Computed values

At the SevenNet-0 (machine-learned potential) level, tetragonal Sr2Ti2P2OF2 (I4/mmm) (remark: without LO-TO splitting) shows a top optical phonon of 438 cm⁻¹.

At the PET-OMAD-S (machine-learned potential) level, tetragonal NaBaInP2 (P-4m2) (remark: without LO-TO splitting) shows a top optical phonon of 275 cm⁻¹.